When Fe_Ga in beta-Ga₂O₃ (space group C2/m) (charge -1, spin 2, on the Ga site with 6 O at a mean 2.00 Å, about Cs symmetry, nucleus: Ga with 6 O at 1.89 to 2.11 Å, 3.04 Å from the atom with the most spin, mean of 2 alike) is calculated with r2SCAN on HSE06 geometries, the ⁶⁹Ga quadrupole coupling constant is -7.19 MHz and the spin density integrated over the atom's Voronoi cell is -0.004 electrons.